Task: estimate the r2SCAN result for NaPb2PdF11 (P1, #1).
Answer: net magnetic moment μ 0.0 μB per atom

Q: What does HSEsol give for KMgInSb2 (P3m1, #156)?
A: The formation energy is -0.5 eV/atom.

Q: What does r2SCAN give for barium metatantalate (P-31m, #162)?
A: The net magnetic moment μ is 0.0 μB per atom.

Task: estimate the r2SCAN result for CaBeSi (P63/mmc, #194).
Answer: average volume per atom 19 A^3/atom

Q: What does HSE06 give for potassium dihydrogen phosphate (Fdd2, #43)?
A: The formation energy is -1.9 eV/atom.
Experimentally, KH2PO4 (I-42d) has a formation enthalpy of -1568.3 kJ/mol (298 K).

Task: estimate the r2SCAN result for Ta3Co2SiC (Fd-3m, #227).
Answer: mass density 13.00 g/cm^3, ΔE vs. competing phases 15 meV/atom, cohesive energy 7.09 eV/atom and density of states at the Fermi energy 0.49 per eV per atom

Q: What does r2SCAN with independent particles and HSE06's gap give for RhNbO4 (P-1) (gap: HSE06, wavelength: 589, thickness: 500)?
A: The ε_∞ (IPA) is 8.03.

Q: What does r2SCAN give for cementite (iron carbide) (Pnma, #62)?
A: The highest magnetic moment on any atom is 2.04 μ_B and the magnetization is 1.76 T.
In experiments on Fe3C (Pnma), the saturation magnetisation is 1.24 T (293 K).

Q: What does PET-MAD, by classical dynamics at 300 K give for YB2C (Pbam, #55) (temperature: 3200)?
A: The linear thermal expansivity at 300 K by molecular dynamics using a universal machine-learned force field is 8.0 ×10⁻⁶ K⁻¹.

Q: What does PBEsol, Reuss's bound at 300 K give for Th3RuPt2Al3 (P-62m)?
A: The PBEsol Reuss bulk modulus K_R at 300 K is 121.7 GPa.

Q: What does r2SCAN give for VCo5Pt2 (Pmmm)?
A: The highest magnetic moment on any atom is 2.05 μ_B, the magnetization is 1.12 T, the Fermi-level spin polarization magnitude is 56 % and the energetic preference for ferromagnetism over the lowest-lying alternative ordering is 4 meV per magnetic atom.

Task: estimate the r2SCAN+U+rVV10 result for calcium manganite (Pnma, #62).
Answer: average volume per atom 10 A^3/atom